compound	symmetry	system	functional	d<sub>NN</sub>(Mo) at the dislocation core [Å]	net charge of Mo at the dislocation core from Löwdin population analysis [e]	distance of the lowest-energy site from the dislocation core centre [Å]	ΔV/V (Voronoi) of its most favorable site in the clean core [%]
tantalum metal	Im-3m	Mo_Ta at the 71° mixed 1/2⟨111⟩ dislocation, b = 1/2⟨111⟩, ξ ∥ ⟨111⟩, (110) glide plane, defect repeated periodically every 8.5 Å along the line	PBEsol	2.66	0.09	3.0	-4.0